Computed values

At the TASK level, O_i near the a-HfO₂/1L-MoS₂ interface (0.1 Å into the monolayer MoS2 from interface 2, bonded to 3 Hf at charge +2, bonded to 3 Hf at charge -2) (remark: one site in one model; a metastable level in HSE06; includes a wider rearrangement of the stack; the defect moves or rebonds away from this site; the same calculation in HSE06 missed its lab check) shows a transition level above valence band of monolayer MoS2 (+2/+1) of 0.66 eV.
At the r²SCAN+rVV10 level, (V_O + N) near the interface of monolayer MoS₂ with an overlying amorphous Al₂O₃ film (1.5 Å from interface 1 on the amorphous Al₂O₃ side) (remark: one site in one model; the same calculation in HSE06 missed its lab check) shows a transition level above valence band of monolayer MoS2 (0/-1) of 1.58 eV.
At the HSE06+D3(BJ) level, an O vacancy with added F near the interface of amorphous SiO2 on monolayer MoS2 (1.8 Å into the amorphous SiO2 from interface 1) (remark: one site in one model; includes a wider rearrangement of the stack; this method missed its lab check) shows a transition level above valence band of monolayer MoS2 (+1/0) of 1.69 eV.